DFT results

Al2GaInO6 [R3, #146]
functional: GLLB-SC
hole mass (harmonic mean over directions): 2.112 m_e

Ca2K3O6Sb [Fddd, #70]
functional: DFT-PBEsol
remark: doubtful
hole mass (harmonic mean over directions): 2.634 m_e